Computed values

Calculations on cubic Sb4 U3 (#220) with HSE06 yield a calculated energy gap of 0.00 eV. Calculations on VNbO5 (P4/nmm) (+1.5% uniaxial strain along [100]) with MN12-SX yield a calculated energy gap of 3.05 eV. Calculations on rhombohedral Ge1 Lu2 Se1 (#166) (using the Lu₂SiSe cell parameters) with HSE06 yield a calculated energy gap of 0.00 eV. Calculations on hexagonal Ni1 Ru7 (#187) (-0.5% biaxial strain parallel to (101̄0)) with r2SCAN yield a calculated energy gap of 0.00 eV. With PBEsol+D3(BJ), we obtain for Pb3Hg3S4Te2 (P3m1) a calculated energy gap of 0.00 eV. Calculations on chalcopyrite MgGeAs₂ with HSE06 yield a calculated energy gap of 1.54 eV. Calculations on tetragonal Hf2 O1 (#136) with HSE06 yield a calculated energy gap of 0.00 eV. Calculations on monoclinic Cu1 Mn1 Na1 Se2 (#8) (-0.8% biaxial strain parallel to (001)) with PBEsol+DMFT yield a calculated energy gap of 1.31 eV. With SG4, we obtain for Sr4PSbICl (P-1) (P2/m order) a calculated energy gap of 1.06 eV. Calculations on ZrPtS4 (P2/m) (+1% uniaxial strain along [001], other dimensions held) with TPSSh yield a calculated energy gap of 1.31 eV. With LDA, we obtain for rhombohedral Ag3 F7 Ge1 (#160) (using the Ag₃TiF₇ cell parameters) a calculated energy gap of 0.59 eV. Calculations on triclinic Mg2 Rh4 Si3 Sn1 Y2 (#1) with HISS yield a calculated energy gap of 0.00 eV.